Computed values

- ordered AlP0.6As0.4 in Imm2, #44, (100) slab, d_slab = 4.0 Å: PBE γ_surf 0.64 J m-2
- MgCuO3 in R-3, (0001) surface, 13.7 Å film: PBE computed E_gap 0.00 eV
- ordered Sn0.5Si1.5GeN4 in Pm, #6: PBEsol average distance d_avg from Si to the 4 nearest atoms 1.764 Å, average distance d_avg from Sn to the 4 nearest atoms 1.980 Å
- ScGeSbTe4 in R3m, Bi substituting for Te (next to 3 Sc), 1 in 16: LDA (remark: doubtful) near-Fermi-level density of states (DOS, window half-width ≈ 0.4 eV) 0.175 states/eV per atom